post-reaction complex of the gas-phase protolysis Ti(N(CH3)2)4 + H2O2 → Ti(N(CH3)2)3(OOH) + HN(CH3)2, singlet
functional: r2SCAN-D4//ωB97X-D3(BJ)
remark: not checked against measurements
enthalpy at 298 K relative to the separated reactants: -143.3 kJ/mol

pre-reaction complex of the gas-phase protolysis Ti(CH3O)Cl3 + CH3OH → Ti(CH3O)2Cl2 + HCl, singlet
functional: r2SCAN-D4//ωB97X-D3(BJ)
remark: not checked against measurements
enthalpy at 298 K relative to the separated reactants: -53.0 kJ/mol

gas-phase PtF6···SiH2Cl2 adduct formed prior to ligand exchange to PtHF5 and SiHCl2F, triplet
functional: ωB97M-V//ωB97X-D3(BJ)
remark: not checked against measurements; strong spin-orbit coupling is left out
enthalpy at 298 K relative to the separated reactants: -6.7 kJ/mol

gas-phase RuF5···TiCl4 adduct formed prior to ligand exchange to RuClF4 and TiCl3F, quartet
functional: r2SCAN-D4//ωB97X-D3(BJ)
remark: not checked against measurements
enthalpy at 298 K relative to the separated reactants: -9.3 kJ/mol

the reactant complex of the gas-phase abstraction Rh(EtCp)(chd) + F → Rh(cyclo[C(CHCH3)CHCHCHCH])(chd) + HF, doublet; chd: 1,3-cyclohexadiene
functional: r2SCAN-D4//ωB97X-D3(BJ)
remark: not checked against measurements
enthalpy at 298 K relative to the separated reactants: -260.4 kJ/mol

reactant complex of the gas-phase addition Nb((CH3)3CN)(N(CH3)2)3 + BCl3 → Nb(BCl2NC(CH3)3)(N(CH3)2)3Cl, singlet
functional: PBE0-D3(BJ)//ωB97X-D3(BJ)
remark: not checked against measurements
enthalpy at 298 K relative to the separated reactants: -178.4 kJ/mol

product complex of the gas-phase protolysis TaH2(NH2)Cp2 + NH3 → TaH(NH2)2Cp2 + H2, singlet
functional: ωB97M-V//ωB97X-D3(BJ)
remark: not checked against measurements
enthalpy at 298 K relative to the separated reactants: 14.7 kJ/mol

the reactant complex of the gas-phase abstraction Cu(Me-amd) + NH2 → Cu(CH3NC(CH3)NCH2) + NH3, doublet; Me-amd: N,N'-dimethylacetamidinate
functional: PW6B95-D3(BJ)//ωB97X-D3(BJ)
remark: not checked against measurements
enthalpy at 298 K relative to the separated reactants: -235.3 kJ/mol

the product complex of the gas-phase ligand exchange Sc(N(CH3)2)3 + Al(CH3)3 → Sc(N(CH3)2)2(CH3) + Al(N(CH3)2)(CH3)2, singlet
functional: PW6B95-D3(BJ)//ωB97X-D3(BJ)
remark: not checked against measurements
enthalpy at 298 K relative to the separated reactants: -222.6 kJ/mol

reactant complex of the gas-phase oxidative addition IrCp + CH3CH2I → Ir(C2H5)CpI, triplet
functional: r2SCAN-D4//ωB97X-D3(BJ)
remark: not checked against measurements; strong spin-orbit coupling is left out
enthalpy at 298 K relative to the separated reactants: -155.6 kJ/mol

reactant complex of the gas-phase protolysis Sc(acac)3 + CH3OH → Sc(CH3O)(acac)2 + Hacac, singlet; Hacac: acetylacetone (enol), acac: acetylacetonate
functional: PW6B95-D3(BJ)//ωB97X-D3(BJ)
remark: not checked against measurements
enthalpy at 298 K relative to the separated reactants: -35.1 kJ/mol

the product complex of the gas-phase protolysis Sc(acac)3 + HI → Sc(acac)2I + Hacac, singlet; Hacac: acetylacetone (enol), acac: acetylacetonate
functional: ωB97M-V//ωB97X-D3(BJ)
remark: not checked against measurements
enthalpy at 298 K relative to the separated reactants: -39.1 kJ/mol

gas-phase IrCl3···AlH(CH3)2 adduct formed prior to ligand exchange to IrHCl2 and Al(CH3)2Cl, triplet
functional: ωB97M-V//ωB97X-D3(BJ)
remark: not checked against measurements; strong spin-orbit coupling is left out
enthalpy at 298 K relative to the separated reactants: -175.6 kJ/mol